Simulation summary

SnPbSeTe [P21/m], -1.2% biaxial strain in the (100) plane / GGA-PBEsol / maximum distance from Te to its first-shell neighbors: 3.198 angstrom / lattice strain Δd/d0 of the (100) planes: 0.922 %
Sn2Te3S [Cm], +1.5% biaxial strain in the (010) plane / r2SCAN+D3(BJ) / maximum distance from Te to its first-shell neighbors: 3.898 angstrom / lattice strain Δd/d0 of the (010) planes: -1.024 %
BiNbTe4 [P21/m], at 2 GPa / r2SCAN+D3(BJ) / maximum distance from Te to its first-shell neighbors: 3.683 angstrom / volume change: -5.131 %
hafnium pentatelluride [Cmcm], -1% biaxial strain in the (010) plane / PBE+D3(BJ) / maximum distance from Te to its first-shell neighbors: 3.452 angstrom / lattice strain Δd/d0 of the (010) planes: 0.337 %
Cd4ZnHgTe6 [Pm], +1.5% uniaxial strain along [010] / r²SCAN / maximum distance from Te to its first-shell neighbors: 2.867 angstrom / average strain perpendicular to the loading direction: -0.489 %
Sb2Te3 [Pnma], +1% biaxial strain in the (100) plane / PBE+D3(BJ) / maximum distance from Te to its first-shell neighbors: 3.307 angstrom / lattice strain Δd/d0 of the (100) planes: -1.087 %
Mg2Cd3HgTe6 [Cm], +3% biaxial strain in the (100) plane / GGA-PBE / maximum distance from Te to its first-shell neighbors: 2.908 angstrom / lattice strain Δd/d0 of the (100) planes: -4.044 %
CdZnTe2 [Pmm2] / GGA-PBE / maximum distance from Te to its first-shell neighbors: 2.848 angstrom